First-principles data

MoFe3 in P63/mmc, (0001) surface plane, 6.1 Å thick film
functional: PBEsol
surface energy: 3.0 J/m2

Mn2AlSb in P21, (100) surface plane, 14.8 Å thick film
functional: PBE
surface energy: 0.8 J/m2

zinc blende ZnS, (110) surface plane, 9.6 Å thick film
functional: PBEsol+D3
surface energy: 0.8 J/m2

CoCu3 in Cmcm, (001) surface plane, 5.3 Å thick film
functional: r2SCAN
remark: doubtful: it includes the strain energy of another functional's geometry
surface energy: 1.9 J/m2

Pd2AuSn2 in P3m1, (11-20) surface, 8.9 Å film
functional: PET-OMat-S (machine-learned potential)
surface energy: 0.7 J/m2

zinc-blende AlAs in F-43m, (110) surface, 10.0 Å film
functional: WC
remark: doubtful: it includes the strain energy of another functional's geometry
surface energy: 0.8 J/m2

TiTa in Cmmm, (010) surface plane, 4.6 Å thick film
functional: PBE
surface energy: 2.1 J/m2

CaFe2P2 in I4/mmm, (100) surface plane, 3.8 Å thick film
functional: PBEsol
surface energy: 2.0 J/m2

InAl2N2As in P3m1, (11-20) surface, 8.7 Å film
functional: PBE
remark: doubtful: it includes the strain energy of another functional's geometry
surface energy: 0.4 J/m2

ε-iron monosilicide, (001) surface plane, 4.4 Å thick film
functional: optB88-vdW
remark: doubtful: it includes the strain energy of another functional's geometry
surface energy: 2.3 J/m2

hexagonal Na3Bi in P63/mmc, (0001) surface, 5.6 Å film
functional: r2SCAN+rVV10+SOC
remark: doubtful: it includes the strain energy of another functional's geometry
surface energy: 0.4 J/m2

orthorhombic PtSi in Pnma, (100) surface, 13.9 Å film
functional: PBEsol
surface energy: 1.7 J/m2

Nb5V2 in C2/m, (100) surface plane, 4.6 Å thick film
functional: PET-OMat-S (machine-learned potential)
surface energy: 2.1 J/m2

InAlO3 in R3m, (11-20) surface plane, 9.8 Å thick film
functional: PBE
surface energy: 1.2 J/m2

rock salt calcium selenide in Fm-3m, (110) surface plane, 6.2 Å thick film
functional: LDA
surface energy: 1.1 J/m2

Ta3Cu in Pm-3m, (111) surface, 4.6 Å film
functional: PET-OMAD-S (machine-learned potential)
surface energy: 2.4 J/m2